DFT results

Calculations on a neutral Ge-on-Ir antisite defect in SrMgIrGe2 in I-4m2, No. 119 (cell size N_atoms = 25) with DFT (PBEsol) yield a N(E) within ~0.4 eV of EF of 0.437 states/eV per atom. Calculations on a (10-10) film of Y3RhGa3Sn2 (about 12 Å thick (on the ordered crystal's own axes), with Ge for the outermost Sn) with DFT (PBEsol) yield a mean nearest-neighbour distance of 2.703 Å, a vertical distance between the top and bottom atoms of 10.56 Å and a substituent–host nearest-neighbor distance in the film of 2.637 Å. Calculations on a (10-10) film of ScCoGe (about 11 Å thick (on the ordered crystal's own axes), with Hf for the outermost Sc) with PBEsol+DMFT yield a largest local d moment surviving at long times in the paramagnet of 0.328 Bohr magnetons, an instantaneous d-shell moment (maximum over sites) of 1.475 Bohr magnetons and a quasiparticle mass enhancement factor m*/mb of 1.337. With MACE-MPA-0 (machine-learned potential), we obtain for Ni at the Co position in Y2CoPtC in P4/mmm, No. 123 (1/6 substitution) a substitution energy E_sub of -0.1 eV.